Task: estimate the DD-RSH-CAM result for S vacancy in HgZnS2 in P-4m2 (remark: further charges may be stable).
Answer: (2+/0) thermodynamic transition level above the valence band edge 1.03 eV and (2+/0) thermodynamic transition level below the conduction band edge 0.89 eV

Q: What does r2SCAN+rVV10 with HSE06 band edges give for the point defect Al_Sn in Cu₂HgSnTe₂Se₂ in C2, no. 5?
A: The (0/1-) thermodynamic transition level above the valence band edge is 0.04 eV and the (0/1-) thermodynamic transition level below the conduction band edge is 0.33 eV.

Task: estimate the HSE06 result for the point defect C_As in CdGa₄As₄S in R3m, no. 160 (Wyckoff position 3a (0, 0, 0.25)).
Answer: (0/1-) thermodynamic transition level above the valence band edge 0.04 eV and (0/1-) thermodynamic transition level below the conduction band edge 1.20 eV

Q: What does r²SCAN give for the (Hᵢ–Sr_Hf) defect complex in HfZrO₄ in Pc, no. 7 (modeled as an ordered alloy) (remark: the host may rearrange around Sr_Hf–H_i(+1))?
A: The (1+/1-) thermodynamic transition level above the valence band edge is 0.27 eV.